Computed values

low-density amorphous InGaZnO₄ (5.24 g/cm³), O atom (neighbours Ga at 1.82 Å (which has 4 O), Zn at 2.01 Å (4 O), Zn at 2.01 Å (4 O), Zn at 2.09 Å (4 O)), defect-free quenched configuration #4, spectral broadening 1 eV, measured ZnO peak used as the energy calibration standard
functional: r2SCAN with a full core hole
remark: not checked against measurements; a learned potential made the glass
σ_abs at the only O K-edge peak: 1.39 Mb